Q: What does rev-vdW-DF2 give for Ti2NbB2 (P4/mbm) (on the lattice of Ti2VB2)?
A: The mean density of states in a window of roughly ±0.2 eV centred on EF is 0.801 states/eV per atom.

Q: What does r2SCAN give for Mg2YZn3 (P4/mmm, No. 123)?
A: The volume per atom is 18.9 Å3/atom.